Calculated properties

formula; case; method; Ni 3d contribution to the orbital occupied by the extra electron at the optimized anion geometry [%]; Ni 4s contribution to the orbital occupied by the extra electron at the optimized anion geometry [%]; O 2p contribution to the orbital occupied by the extra electron at the optimized anion geometry [%]; √⟨r²⟩ of the excess-electron orbital at the anion's equilibrium structure [Å]
gaseous NiOCl; name: chlorooxonickel; ωB97M-V//ωB97X-D3(BJ); 68; 22; 9; 1.1